Simulation summary

[HSE06 ΔSCF on r2SCAN+rVV10 geometries] a-HfO2 (6.7 OH/nm²), C atom (bonded to 3 H and N; one of 6 alike) of intact adsorbed Al(NMe2)3, θ = 0.84 nm⁻² (remark: its lab check passed, but had no case like this; one small patch, and a learned potential made the glass; at best metastable, as a reacted form is lower): C 1s BE (vs. E_vac of the adsorbate-free surface, one-point calibration to experiment) = 290.01 eV
[r2SCAN ΔSCF on r2SCAN+rVV10 geometries] a-SiO2 carrying 2.1 trimethylsilyloxy groups and 2.1 OH per square nanometre, surface C atom (bonded to 3 H, and to C of the adsorbate; 1.6 Å below the adsorbate-free surface's top heavy atom) beside reacted 3-hexyne (turned into C7H13 (with CH3 from the slab, on Si)), θ = 0.69 nm⁻² (remark: its lab check passed, but had no case like this; one small patch, and a learned potential made the glass; the surface is metastable, as it has a lower form; other products may be lower): C 1s BE (vs. E_vac of the adsorbate-free surface, one-point calibration to experiment) = 289.34 eV
[r2SCAN ΔSCF on r2SCAN+rVV10 geometries] bare monoclinic ZrO2(-111), C atom (bonded to 2 H, C and S) of intact adsorbed BuSH, coverage 0.75 per nm² (remark: its lab check passed, but had no case like this; at best metastable, as a reacted form is lower): C 1s BE (vs. E_vac of the adsorbate-free surface, one-point calibration to experiment) = 290.70 eV
[PBEsol ΔSCF on r2SCAN+rVV10 geometries] hydroxylated alpha-phase Al2O3 (0001) with 15.3 × 10¹⁴ bridging OH groups per cm², C atom (in a molecule with no bond to the surface; bonded to O and Co; one of 2 alike) of intact adsorbed CoCp(CO)2, θ = 0.73 nm⁻² (remark: its lab check passed, but had no case like this; less sure, as electrons probably drifted into a level that the hole pulls down): C 1s BE (vs. E_vac of the adsorbate-free surface, one-point calibration to experiment) = 292.13 eV